First-principles data

B₂Co₃Tm (P6/mmm, no. 191) by r2SCAN (remark: 4f moments left out) => magnetization M 0.05 μB/atom
orthorhombic Cd<sub>2</sub>CuCsTe<sub>3</sub> (P222<sub>1</sub>, orthorhombic) by r²SCAN+rVV10 => mean atomic volume 34.3 Å^3/atom
Na2PdI4 (P4/mmm) by r²SCAN+rVV10 => density 4.42 g/cm3, ΔE vs. competing phases 103 meV per atom, crystal binding energy relative to isolated atoms 2.64 eV per atom
tetragonal Zn<sub>2</sub>Mn<sub>6</sub>CN (P4/mmm, tetragonal) by r2SCAN (remark: the magnetic order is undecided) => magnetization M 0.58 μB/atom
hexagonal Cs<sub>2</sub>Se<sub>2</sub> (P-62m, hexagonal) by an optimally tuned hybrid (PBE-based) => short-range HFX fraction α<sub>SR</sub> (tuned) 47.5 %, Wannier function spread (tuning orbital) 4.43 Å²
rhombohedral Cu<sub>7</sub>B<sub>6</sub>S<sub>6</sub> (R-3, rhombohedral) by HSE06 => calculated electronic band gap 1.53 eV
CeCo3B2 (P6/mmm) by r2SCAN => density 8.53 g/cm3, ΔE vs. competing phases -13 meV per atom, crystal binding energy relative to isolated atoms 5.48 eV per atom, DOS(E<sub>F</sub>) 0.42 per eV per atom
rhombohedral WCrF<sub>6</sub> (R-3, rhombohedral) by r2SCAN => formation enthalpy -2.67 eV per atom
Li3LuO3 (P-31m) by HSE06 => calculated smallest direct gap 6.46 eV, density 5.54 g/cm3
cubic ScBiSr<sub>2</sub>O<sub>6</sub> (Fm-3m, cubic) by DD-r²SCANH with spin-orbit coupling => DD-r2SCANH minimum direct gap minus fundamental gap 0.07 eV
tetragonal Cu<sub>2</sub>BaAs<sub>2</sub> (I4/mmm, tetragonal) by r²SCAN, harmonic => lowest zone-center optical phonon frequency from r2SCAN (imaginary modes shown as negative) 26 1/cm, ω<sub>max</sub>(Γ) (r2SCAN, no LO-TO splitting) 195 1/cm, lowest cell-doubling phonon frequency (r2SCAN, negative if imaginary) 30 1/cm, r2SCAN most negative phonon frequency (0 if no imaginary modes) 0 1/cm, highest frequency in the r²SCAN phonon dispersion 197 1/cm, r²SCAN mean phonon frequency 122 1/cm
W8AlGe (R-3m) by PBE => density 16.48 g/cm3, ΔE vs. competing phases 119 meV per atom, crystal binding energy relative to isolated atoms 7.34 eV per atom, DOS(E<sub>F</sub>) 0.50 per eV per atom